Simulation summary

the aqueous cleavage of the Si-F bond of SiF3-F by NH3, 3 further explicit waters, etchant at 1 mol/L, associative path
functional: PBE0-D3(BJ)/SMD//B3LYP-D4
remark: this method missed its lab check
G(reactant complex) − G(separated reactants) at 25 °C: 32.0 kJ/mol
free energy of intermediate 1 (adduct) at 25 °C with respect to the separated reactants: -63.8 kJ/mol
G(TS2, 2 H transfers) − G(separated reactants) at 25 °C: -18.2 kJ/mol
second-intermediate free energy referenced to the free reactants (adduct, 25 °C): -14.5 kJ/mol
relative Gibbs energy of the third transition state (Si-N bond formation, 25 °C, separated reactants = 0): 13.9 kJ/mol
Gibbs free energy of the third intermediate (adduct) relative to the separated reactants at 25 °C: -46.0 kJ/mol

aqueous cleavage of the In-O bond of In(OH)2(H2O)-OIn(OH)2(H2O) (a cluster model of In2O3) by oxalic acid, 3 further explicit waters, etchant at 1 mol/L, a path on which the metal first binds the new group
functional: LC-ωPBE-D3(BJ)/SMD//B3LYP-D4
remark: this method missed its lab check; includes the metal's uptake of water; the metal may hold too few waters; forms with a further bridge, which can be much lower, were left out
G(reactant complex) − G(separated reactants) at 25 °C: -76.0 kJ/mol
ΔG$_{TS1}$ relative to the sum of the isolated reactants (In–O bond making, T = 25 °C): -41.0 kJ/mol
free energy of intermediate 1 (bond not yet cleaved, new ligand other than water bound to the metal) at 25 °C with respect to the separated reactants: -108.8 kJ/mol
Gibbs free energy change ΔG on going from the separated reactants to the second TS (In–O bond formation) at 25 °C: -85.0 kJ/mol
relative free energy of the bond-intact second intermediate bearing a new non-aqua ligand on the metal (25 °C, sum of isolated reactants set to zero): -139.4 kJ/mol
G(product complex) − G(separated reactants) at 25 °C: -94.5 kJ/mol

HF-induced Si–N scission of Si(OSiH$_{3}$)$_{3}$-NHSiH$_{3}$ (SiON cluster model) in water, 3 further explicit waters, etchant at 1 mol/L, associative path
functional: PBE0-D3(BJ)/SMD//B3LYP-D4
remark: this method missed its lab check
G(reactant complex) − G(separated reactants) at 25 °C: 27.4 kJ/mol
G$_{rel}$ of the Si–F bond-forming, H-transfer transition state TS1 (25 °C, zero at separated reactants): 61.0 kJ/mol
free energy of intermediate 1 (adduct) at 25 °C with respect to the separated reactants: 54.6 kJ/mol
ΔG(separated reactants → TS2) at 25 °C (H transfer): 51.4 kJ/mol
second-intermediate free energy referenced to the free reactants (adduct, 25 °C): 5.0 kJ/mol
G$_{rel}$ of the 3rd TS (Si-N bond-breaking step, T = 25 °C, zero at isolated reactants): 26.1 kJ/mol

Ge-Si oxidation reaction of GeH(GeH$_{3}$)$_{2}$-SiH$_{3}$ (a molecular model of SiGe) with aqueous peroxyacetic acid, 3 further explicit waters, etchant at 1 mol/L, one-step oxidation
functional: r2SCAN-D4/SMD//B3LYP-D4
remark: this method missed its lab check
G(reactant complex) − G(separated reactants) at 25 °C: 22.4 kJ/mol
Gibbs energy of the transition state relative to the separated reactants (Ge-O forms, Si-O forms, Ge-Si breaks, O-O breaks and 4 H transfers, 25 °C): 69.8 kJ/mol
G(product complex) − G(separated reactants) at 25 °C: -382.3 kJ/mol

the aqueous cleavage of the Ge-H bond of Ge(SiH3)2(OH)-H (a cluster model of SiGe) by water, 3 further explicit waters, in pure water, direct path with no adduct
functional: ωB97M-V/C-PCM//B3LYP-D4
remark: this method missed its lab check
G(reactant complex) − G(separated reactants) at 25 °C: 15.8 kJ/mol
free energy change at 25 °C from the separate reactants to the transition state for Ge-O bond making, Ge-H bond breaking and 2 H transfers: 166.6 kJ/mol
G(product complex) − G(separated reactants) at 25 °C: 7.3 kJ/mol

cleavage of the Si–Ge bond by aqueous H$_{2}$F$_{3}$⁻ in the SiH$_{2}$(GeH$_{3}$)-GeH$_{3}$ cluster model of SiGe, 3 further explicit waters, etchant at 1 mol/L, associative path
functional: ωB97M-V/C-PCM//B3LYP-D4
remark: this method missed its lab check
G(reactant complex) − G(separated reactants) at 25 °C: 41.0 kJ/mol
Gibbs free energy of the first transition state (Si-F bond formation and 2 H transfers) relative to the separated reactants at 25 °C: 77.0 kJ/mol
free energy of intermediate 1 (adduct) at 25 °C with respect to the separated reactants: 62.4 kJ/mol
relative free energy of the bond-cleaved second intermediate bearing a new group on its center (25 °C, sum of isolated reactants set to zero): 85.8 kJ/mol
Gibbs free energy change at 25 °C from the separated reactants to the third transition state (4 H transfers): 93.2 kJ/mol
G(product complex) − G(separated reactants) at 25 °C: -41.9 kJ/mol

the aqueous cleavage of the Si-Si bond of Si(OH)3-SiH3 (a cluster model of silicon) by water (helped by H3PO4), 3 further explicit waters, etchant at 1 mol/L, associative path
functional: PBE0-D3(BJ)/SMD//B3LYP-D4
remark: this method missed its lab check
G(reactant complex) − G(separated reactants) at 25 °C: 17.7 kJ/mol
ΔG(INT) vs. separated reactants (adduct, 25 °C): 74.3 kJ/mol
G$_{rel}$ of TS2 (Si–Si scission + 3 H transfers, 25 °C, zero at isolated reactants): 97.7 kJ/mol
G(product complex) − G(separated reactants) at 25 °C: -71.0 kJ/mol

aqueous cleavage of the Si-O bond of Si(OH)3-OH by HF with HCl, 3 further explicit waters, etchant at 1 mol/L, its parts already together, associative path
functional: LC-ωPBE-D3(BJ)/SMD//B3LYP-D4
remark: this method missed its lab check
G(reactant complex) − G(separated reactants) at 25 °C: 12.9 kJ/mol
G$_{rel}$ of the Si–F bond-forming, H-transfer transition state TS1 (25 °C, zero at separated reactants): 61.0 kJ/mol
free energy of intermediate 1 (adduct) at 25 °C with respect to the separated reactants: 35.1 kJ/mol
G(TS2, 2 H transfers) − G(separated reactants) at 25 °C: 42.4 kJ/mol
second-intermediate free energy referenced to the free reactants (adduct, 25 °C): 20.6 kJ/mol
Gibbs free energy of the third intermediate (adduct) relative to the separated reactants at 25 °C: 18.8 kJ/mol

cleavage of the Al–O bond by aqueous H$_{2}$PO$_{4}$⁻ in the Al(OH)$_{2}$(H$_{2}$O)-OAl(OH)$_{2}$(H$_{2}$O) cluster model of Al$_{2}$O$_{3}$, 3 further explicit waters, etchant at 1 mol/L, a path on which the metal first binds the new group
functional: r2SCAN-D4/SMD//B3LYP-D4
remark: this method missed its lab check; includes the metal's uptake of water; the metal may hold too few waters; forms with a further bridge, which can be much lower, were left out
G(reactant complex) − G(separated reactants) at 25 °C: -27.3 kJ/mol
ΔG$_{TS1}$ relative to the sum of the isolated reactants (Al–O bond making, T = 25 °C): -12.2 kJ/mol
Gibbs free energy of the intermediate (bond intact, new non-water ligand on the metal) relative to the separated reactants at 25 °C: -57.8 kJ/mol
Gibbs free energy of TS2 (Al–O bond cleavage) relative to the separated reactants at 25 °C: -19.3 kJ/mol
G(product complex) − G(separated reactants) at 25 °C: -47.3 kJ/mol

HF attack on Si(OH)$_{3}$-H with Si–H cleavage in water, 3 further explicit waters, etchant at 1 mol/L, associative path
functional: r2SCAN-D4/SMD//B3LYP-D4
remark: this method missed its lab check
G(reactant complex) − G(separated reactants) at 25 °C: 9.3 kJ/mol
Gibbs free energy of the first transition state (Si-F bond formation and 2 H transfers) relative to the separated reactants at 25 °C: 40.8 kJ/mol
ΔG(INT) vs. separated reactants (adduct, 25 °C): 40.0 kJ/mol
relative Gibbs energy of TS2 (Si-H cleavage and H transfer, 25 °C, separated reactants = 0): 50.8 kJ/mol
G(product complex) − G(separated reactants) at 25 °C: -96.7 kJ/mol

the aqueous oxidation of the Si-Ge bond of Si(GeH3)(OH)2-GeH3 (a cluster model of SiGe) by Cl2, 3 further explicit waters, etchant at 1 mol/L, one-step oxidation
functional: ωB97M-V/SMD//B3LYP-D4
remark: this method missed its lab check
G(reactant complex) − G(separated reactants) at 25 °C: 17.5 kJ/mol
free-energy barrier from the separated reactants for formation of the Si–Cl and Ge–Cl bonds with cleavage of the Si–Ge and Cl–Cl bonds at 25 °C: 78.0 kJ/mol
G(product complex) − G(separated reactants) at 25 °C: -361.0 kJ/mol

HF/HCl-induced Si–O scission in SiF$_{3}$-OSiH$_{3}$ (a cluster mimicking SiO$_{2}$) in aqueous medium, 3 further explicit waters, etchant at 1 mol/L, its parts already together, associative path
functional: LC-ωPBE-D3(BJ)/SMD//B3LYP-D4
remark: this method missed its lab check
G(reactant complex) − G(separated reactants) at 25 °C: 24.9 kJ/mol
G$_{rel}$ of the Si–F bond-forming, H-transfer transition state TS1 (25 °C, zero at separated reactants): 40.2 kJ/mol
free energy of intermediate 1 (adduct) at 25 °C with respect to the separated reactants: 28.4 kJ/mol
second-intermediate free energy referenced to the free reactants (adduct, 25 °C): 37.9 kJ/mol
Gibbs free energy of the third intermediate (adduct) relative to the separated reactants at 25 °C: 17.2 kJ/mol
relative Gibbs free energy of transition state 4 at 25 °C (Si–O bond cleavage and H transfer, separated reactants = 0): 44.6 kJ/mol

aqueous Si(OH)F$_{2}$-OSiH$_{3}$ + F⁻ reaction (Si–O cleavage, SiO$_{2}$ cluster model), 1 further explicit water, etchant at 1 mol/L, associative path
functional: ωB97M-V/C-PCM//B3LYP-D4
remark: this method missed its lab check; with so few waters the separated reactants lie too high, so the etchant seems too reactive
G(reactant complex) − G(separated reactants) at 25 °C: -26.8 kJ/mol
ΔG$_{TS1}$ relative to the sum of the isolated reactants (Si–F bond making, T = 25 °C): -8.4 kJ/mol
ΔG(INT) vs. separated reactants (adduct, 25 °C): -55.4 kJ/mol
free energy of the second transition state (Si–O bond breaking and hydrogen transfer) with respect to the isolated reactants at 25 °C: 24.0 kJ/mol
G(product complex) − G(separated reactants) at 25 °C: -47.8 kJ/mol

aqueous oxidation of the Si-H bond of SiH(SiH3)2-H (a cluster model of silicon) by H2O2 with HF, 3 further explicit waters, etchant at 1 mol/L, its parts already together, one-step oxidation
functional: r2SCAN-D4/SMD//B3LYP-D4
remark: this method missed its lab check
G(reactant complex) − G(separated reactants) at 25 °C: 28.4 kJ/mol
free energy of activation relative to isolated reactants at 25 °C for silicon–oxygen and hydrogen–oxygen bond formation with silicon–hydrogen and oxygen–oxygen bond cleavage and transfer of 2 H: 98.0 kJ/mol
G(product complex) − G(separated reactants) at 25 °C: -386.7 kJ/mol

aqueous cleavage of the Zn-O bond of Zn(OH)(H2O)2-OZn(OH)(H2O)2 (a cluster model of an oxide of In, Ga, Zn or Sn, such as IGZO or ITO) by Cl⁻, 3 further explicit waters, etchant at 1 mol/L, a path on which the metal first binds the new group
functional: PBE0-D3(BJ)/SMD//B3LYP-D4
remark: this method missed its lab check; includes the metal's uptake of water; the metal may hold too few waters; forms with a further bridge, which can be much lower, were left out
G(reactant complex) − G(separated reactants) at 25 °C: -11.1 kJ/mol
ΔG$_{TS1}$ relative to the sum of the isolated reactants (Zn–Cl bond making, T = 25 °C): 3.9 kJ/mol
Gibbs free energy of the intermediate (bond intact, new non-water ligand on the metal) relative to the separated reactants at 25 °C: -36.1 kJ/mol
free energy of the second transition state (Zn–O bond breaking and hydrogen transfer) with respect to the isolated reactants at 25 °C: 6.2 kJ/mol
G(product complex) − G(separated reactants) at 25 °C: -27.5 kJ/mol

cleavage of the Si–O bond by aqueous NH$_{2}$O⁻ in the Si(OSiH$_{3}$)$_{3}$-OH cluster model of SiO$_{2}$, 3 further explicit waters, etchant at 1 mol/L, associative path
functional: PBE0-D3(BJ)/SMD//B3LYP-D4
remark: this method missed its lab check
G(reactant complex) − G(separated reactants) at 25 °C: -25.0 kJ/mol
ΔG$_{TS1}$ relative to the sum of the isolated reactants (Si–O bond making, T = 25 °C): 34.1 kJ/mol
free energy of intermediate 1 (adduct) at 25 °C with respect to the separated reactants: 2.1 kJ/mol
Gibbs free energy change ΔG on going from the separated reactants to the second TS (Si–O bond formation) at 25 °C: 50.3 kJ/mol
second-intermediate free energy referenced to the free reactants (adduct, 25 °C): 30.5 kJ/mol
free energy of the third transition state (Si-O bond breaking with hydrogen transfer) with respect to the isolated reactants at 25 °C: 39.2 kJ/mol

wet-etch step in which aqueous H$_{3}$PO$_{4}$ breaks the Ga-N bond of [Ga(OH)$_{3}$-NH$_{2}$]⁻ (model cluster for GaN at high pH), 3 further explicit waters, etchant at 1 mol/L, a path on which the metal first binds the new group
functional: ωB97M-V/SMD//B3LYP-D4
remark: this method missed its lab check; includes the metal's uptake of water; the metal may hold too few waters
G(reactant complex) − G(separated reactants) at 25 °C: -83.6 kJ/mol
ΔG$_{TS1}$ relative to the sum of the isolated reactants (Ga–O bond making, T = 25 °C): -74.5 kJ/mol
Gibbs free energy of the intermediate (bond intact, new non-water ligand on the metal) relative to the separated reactants at 25 °C: -101.1 kJ/mol
Gibbs free energy of TS2 (Ga–N bond cleavage) relative to the separated reactants at 25 °C: -67.6 kJ/mol
G(product complex) − G(separated reactants) at 25 °C: -97.5 kJ/mol

aqueous cleavage of the Si-N bond of Si(OH)2-NH in the ring Si(OH)2NH(SiH2NH)3 (a cluster model of silicon nitride) by F⁻, 3 further explicit waters, etchant at 1 mol/L, associative path
functional: ωB97M-V/SMD//B3LYP-D4
remark: this method missed its lab check
G(reactant complex) − G(separated reactants) at 25 °C: 22.0 kJ/mol
ΔG$_{TS1}$ relative to the sum of the isolated reactants (Si–F bond making, T = 25 °C): 30.4 kJ/mol
free energy of intermediate 1 (adduct) at 25 °C with respect to the separated reactants: 24.4 kJ/mol
ΔG(separated reactants → TS2) at 25 °C (H transfer): 75.2 kJ/mol
second-intermediate free energy referenced to the free reactants (adduct, 25 °C): 74.1 kJ/mol
Gibbs free energy of the third intermediate (adduct) relative to the separated reactants at 25 °C: 70.9 kJ/mol

cleavage of the Si–O bond by aqueous OH⁻ in the Si(OH)$_{2}$F-OSiH$_{3}$ cluster model of SiO$_{2}$, no further explicit waters, etchant at 1 mol/L, associative path
functional: LC-ωPBE-D3(BJ)/SMD//B3LYP-D4
remark: this method missed its lab check; with so few waters the separated reactants lie too high, so the etchant seems too reactive
G(reactant complex) − G(separated reactants) at 25 °C: -65.1 kJ/mol
G$_{rel}$ of the Si–O bond-forming, H-transfer transition state TS1 (25 °C, zero at separated reactants): -7.2 kJ/mol
ΔG(INT) vs. separated reactants (adduct, 25 °C): -78.6 kJ/mol
Gibbs free energy of TS2 (Si–O bond cleavage) relative to the separated reactants at 25 °C: -31.1 kJ/mol
G(product complex) − G(separated reactants) at 25 °C: -58.8 kJ/mol

the aqueous cleavage of the Si-N bond of Si(OH)3-NHSiH3 (a cluster model of silicon nitride) by HF, 3 further explicit waters, etchant at 1 mol/L, associative path
functional: ωB97M-V/C-PCM//B3LYP-D4
remark: this method missed its lab check
G(reactant complex) − G(separated reactants) at 25 °C: 19.5 kJ/mol
ΔG$_{TS1}$ relative to the sum of the isolated reactants (Si–F bond making, T = 25 °C): 48.4 kJ/mol
ΔG(INT) vs. separated reactants (adduct, 25 °C): -11.1 kJ/mol
Gibbs free energy of TS2 (Si–N bond cleavage) relative to the separated reactants at 25 °C: -3.0 kJ/mol
G(product complex) − G(separated reactants) at 25 °C: -36.6 kJ/mol

aqueous Hf–N bond cleavage by H$_{2}$O$_{2}$ (O–O bond intact) in the Hf(OH)$_{3}$-NHHf(OH)$_{3}$ cluster model of an oxidized hafnium nitride surface, 3 further explicit waters, etchant at 1 mol/L, a path on which the metal first binds the new group
functional: ωB97M-V/SMD//B3LYP-D4
remark: this method missed its lab check; includes the metal's uptake of water; the metal may hold too few waters; forms with a further bridge, which can be much lower, were left out
G(reactant complex) − G(separated reactants) at 25 °C: -160.0 kJ/mol
G$_{rel}$ of the Hf–O bond-forming, H-transfer transition state TS1 (25 °C, zero at separated reactants): -98.3 kJ/mol
free energy of intermediate 1 (bond not yet cleaved, new ligand other than water bound to the metal) at 25 °C with respect to the separated reactants: -168.1 kJ/mol
relative free energy of the bond-intact second intermediate bearing a new non-aqua ligand on the metal (25 °C, sum of isolated reactants set to zero): -163.7 kJ/mol
G(product complex) − G(separated reactants) at 25 °C: -237.4 kJ/mol

silicon nitride wet-etch step in which aqueous HF with HCl breaks the Si-N bond of the model cluster SiF$_{3}$-N(SiH$_{3}$)$_{2}$, 3 further explicit waters, etchant at 1 mol/L, its parts already together, associative path
functional: ωB97M-V/SMD//B3LYP-D4
remark: this method missed its lab check
G(reactant complex) − G(separated reactants) at 25 °C: 29.5 kJ/mol
ΔG$_{TS1}$ relative to the sum of the isolated reactants (Si–F bond making, T = 25 °C): 40.2 kJ/mol
free energy of intermediate 1 (adduct) at 25 °C with respect to the separated reactants: 24.9 kJ/mol
ΔG(separated reactants → TS2) at 25 °C (H transfer): 34.3 kJ/mol
second-intermediate free energy referenced to the free reactants (adduct, 25 °C): -2.9 kJ/mol
ΔG(TS3) vs. separated reactants (Si–O formation, H transfer, 25 °C): 6.0 kJ/mol

hydrolytic cleavage of the hafnium–oxygen bond of the HfO$_{2}$ model compound Hf(OH)$_{2}$F-OHf(OH)$_{3}$ by H$_{3}$O⁺ in aqueous acid, 3 further explicit waters, etchant at 1 mol/L, hydrolysis
functional: PBE0-D3(BJ)/SMD//B3LYP-D4
remark: this method missed its lab check; includes the metal's uptake of water; the metal may hold too few waters; forms with a further bridge, which can be much lower, were left out
G(reactant complex) − G(separated reactants) at 25 °C: -112.2 kJ/mol
Gibbs energy of the activated complex for hafnium–oxygen bond rupture minus that of the isolated reactants at 25 °C: -55.1 kJ/mol
G(product complex) − G(separated reactants) at 25 °C: -76.6 kJ/mol

Si–H bond-breaking reaction between the F⁻ anion and SiH$_{3}$-H with water as solvent, 3 further explicit waters, etchant at 1 mol/L, associative path
functional: ωB97M-V/SMD//B3LYP-D4
remark: this method missed its lab check
G(reactant complex) − G(separated reactants) at 25 °C: 27.0 kJ/mol
ΔG$_{TS1}$ relative to the sum of the isolated reactants (Si–F bond making, T = 25 °C): 63.4 kJ/mol
ΔG(INT) vs. separated reactants (adduct, 25 °C): 54.2 kJ/mol
relative Gibbs energy of TS2 (Si-H cleavage and H transfer, 25 °C, separated reactants = 0): 108.2 kJ/mol
G(product complex) − G(separated reactants) at 25 °C: -20.9 kJ/mol

aqueous oxidation of the Si-H bond of Si-H on the dimer of a nine-atom cage cut from Si(100) and capped with H (a cluster model of silicon) by H2O2, 3 further explicit waters, etchant at 1 mol/L, multistep oxidation
functional: r2SCAN-D4/SMD//B3LYP-D4
remark: this method missed its lab check
G(reactant complex) − G(separated reactants) at 25 °C: 25.4 kJ/mol
Gibbs free energy of the first transition state (Si-O bond formation and 2 H transfers) relative to the separated reactants at 25 °C: 92.5 kJ/mol
ΔG(INT) vs. separated reactants (adduct, 25 °C): 89.4 kJ/mol
ΔG(TS2) vs. separated reactants (H–O forming, Si–H and O–O breaking, 25 °C): 95.5 kJ/mol
G(product complex) − G(separated reactants) at 25 °C: -384.3 kJ/mol

Si(NHSiH$_{3}$)$_{2}$(OH)-NHSiH$_{3}$ + NH$_{4}$⁺/HF$_{2}$⁻ reaction in water (Si–N cleavage, silicon nitride cluster model), 3 further explicit waters, etchant at 1 mol/L, its parts already together, associative path
functional: LC-ωPBE-D3(BJ)/SMD//B3LYP-D4
remark: this method missed its lab check
G(reactant complex) − G(separated reactants) at 25 °C: 34.3 kJ/mol
ΔG$_{TS1}$ relative to the sum of the isolated reactants (Si–F bond making, T = 25 °C): 57.6 kJ/mol
ΔG(INT) vs. separated reactants (adduct, 25 °C): 2.8 kJ/mol
Gibbs free energy of TS2 (Si–N bond cleavage) relative to the separated reactants at 25 °C: 18.0 kJ/mol
G(product complex) − G(separated reactants) at 25 °C: -22.4 kJ/mol

Si–C bond cleavage in the SiC or SiCO cluster model SiF$_{3}$-CH$_{2}$SiH$_{3}$ by HF in aqueous solution, 3 further explicit waters, etchant at 1 mol/L, associative path
functional: ωB97M-V/C-PCM//B3LYP-D4
remark: this method missed its lab check
G(reactant complex) − G(separated reactants) at 25 °C: 35.1 kJ/mol
G$_{rel}$ of the Si–F bond-forming, H-transfer transition state TS1 (25 °C, zero at separated reactants): 48.1 kJ/mol
ΔG(INT) vs. separated reactants (adduct, 25 °C): 29.1 kJ/mol
Gibbs energy of the second transition state relative to the separated reactants (Si-O forms, Si-C breaks and 2 H transfers, 25 °C): 147.7 kJ/mol
G(product complex) − G(separated reactants) at 25 °C: -52.4 kJ/mol

cleavage of the Si–O bond in Si(CH$_{3}$)$_{3}$-OSiH$_{3}$, a molecular model of low-k organosilicate glass, by aqueous H$_{3}$PO$_{4}$, 3 further explicit waters, etchant at 1 mol/L, direct path with no adduct
functional: ωB97M-V/SMD//B3LYP-D4
remark: this method missed its lab check
G(reactant complex) − G(separated reactants) at 25 °C: 26.8 kJ/mol
free-energy barrier from the separated reactants for forming one Si–O bond and cleaving another Si–O bond with 3 hydrogen transfers at 25 °C: 104.7 kJ/mol
G(product complex) − G(separated reactants) at 25 °C: 13.9 kJ/mol

aqueous B(OH)$_{2}$-NHSiH$_{3}$ + F⁻ reaction (B–N cleavage, SiBN cluster model), 3 further explicit waters, etchant at 1 mol/L, associative path
functional: ωB97M-V/C-PCM//B3LYP-D4
remark: this method missed its lab check
G(reactant complex) − G(separated reactants) at 25 °C: 13.7 kJ/mol
ΔG$_{TS1}$ relative to the sum of the isolated reactants (B–F bond making, T = 25 °C): 61.1 kJ/mol
free energy of intermediate 1 (adduct) at 25 °C with respect to the separated reactants: 35.9 kJ/mol
second-intermediate free energy referenced to the free reactants (adduct, 25 °C): 67.4 kJ/mol
TS3 free energy referenced to the free reactants (H transfer, 25 °C): 75.4 kJ/mol
Gibbs free energy of the third intermediate (adduct) relative to the separated reactants at 25 °C: 73.7 kJ/mol

wet-chemical Si-Ge bond oxidation in native-oxide-capped SiGe (cluster model Si(OSiH$_{3}$)$_{2}$(GeH$_{3}$)-GeH$_{3}$) by aqueous HO$_{2}$⁻, 3 further explicit waters, etchant at 1 mol/L, multistep oxidation
functional: PBE0-D3(BJ)/SMD//B3LYP-D4
remark: this method missed its lab check
G(reactant complex) − G(separated reactants) at 25 °C: 25.5 kJ/mol
ΔG(INT) vs. separated reactants (adduct, 25 °C): 0.6 kJ/mol
ΔG(TS2) vs. separated reactants (Ge–O forming, Si–Ge and O–O breaking, 25 °C): 5.2 kJ/mol
G(product complex) − G(separated reactants) at 25 °C: -455.6 kJ/mol

aqueous cleavage of the Si-Cl bond of Si(OSiH3)(OH)2-Cl (a cluster model of SiO2 with leftover Cl) by F⁻, 3 further explicit waters, etchant at 1 mol/L, associative path
functional: r2SCAN-D4/SMD//B3LYP-D4
remark: this method missed its lab check
G(reactant complex) − G(separated reactants) at 25 °C: -3.5 kJ/mol
ΔG$_{TS1}$ relative to the sum of the isolated reactants (Si–F bond making, T = 25 °C): 19.7 kJ/mol
ΔG(INT) vs. separated reactants (adduct, 25 °C): -10.3 kJ/mol
Gibbs free energy of TS2 (Si–Cl bond cleavage) relative to the separated reactants at 25 °C: -9.3 kJ/mol
G(product complex) − G(separated reactants) at 25 °C: -74.6 kJ/mol

aqueous cleavage of the Ti-N bond of Ti(NH2)3-NHTi(NH2)3 (a cluster model of a nitrogen-rich nitride of Ti) by HF, 3 further explicit waters, etchant at 1 mol/L, a path on which the metal first binds the new group
functional: LC-ωPBE-D3(BJ)/SMD//B3LYP-D4
remark: this method missed its lab check; includes the metal's uptake of water; the metal may hold too few waters; forms with a further bridge, which can be much lower, were left out
G(reactant complex) − G(separated reactants) at 25 °C: -412.6 kJ/mol
ΔG$_{TS1}$ relative to the sum of the isolated reactants (Ti–F bond making, T = 25 °C): -409.6 kJ/mol
Gibbs free energy of the intermediate (bond intact, new non-water ligand on the metal) relative to the separated reactants at 25 °C: -445.6 kJ/mol
Gibbs free energy of TS2 (Ti–N bond cleavage) relative to the separated reactants at 25 °C: -415.3 kJ/mol
G(product complex) − G(separated reactants) at 25 °C: -437.0 kJ/mol